Task: estimate the HSE06-D3(BJ)//r2SCAN+rVV10 with a ωB97M-V cluster correction result for the etch step (*O)3Si(OCH3) + HCl(g) → (*O)2SiCl(OCH3) + *OH (HCl breaking the Si-O back bond) on α-cristobalite SiO2(101) with 4.9 OCH3 per nm² (1.63 nm² cell) (remark: r2SCAN+rVV10 missed its lab check on barriers).
Answer: E_act (adsorbed reactants → TS) 1.58 eV, energy of the transition state with respect to the infinitely separated reactants 1.26 eV, reverse barrier 0.11 eV and overall activation energy (maximum energy increase from any state to any subsequent state) 1.58 eV

Q: What does RPBE//r2SCAN+rVV10 give for the reaction P(SiH3)3(g) → P(SiH3)2* + SiH3* (dissociative adsorption) at neighbouring atoms of two dimers in one row (bare Si and bare Si) on otherwise hydrogen-terminated Si(001) 2x1 surface (2.36 nm² cell) (remark: r2SCAN+rVV10 missed its lab check on barriers; a lower path may exist)?
A: The barrier height referenced to the adsorbed state is 0.16 eV, the ETS − E(separated reactants) is -0.22 eV and the reverse barrier is 1.51 eV.